compound, case, theory, remark, result
"Mo at the Ir/TaN coincidence phase boundary, (111) plane of Ir against the Ta-terminated (0001) plane of WC-type TaN", "A = 1.02 nm² per solute, coincidence lattice of 16:13 surface meshes, azimuthal rotation 13.9°, TaN strained by 2.7% and 2.7%", RPBE, "the same calculation in r2SCAN missed its lab check; an idealized interface, with no sites tried inside the TaN; the conductor would break within itself first", Rice-Wang change in the work of separation per solute atom (negative if embrittling) (solute on the TaN fracture surface) 1.59 eV
Mg-doped rocksalt ZnS with 33.3% of the cation sites substituted, "zero stress, one Zn₃₂Mg₁₆S₄₈ special quasirandom structure (SQS)", r2SCAN+rVV10, -, mean Bader charge of Zn 1.05 e; mean Bader charge of Mg 1.70 e; mean Bader charge of S -1.27 e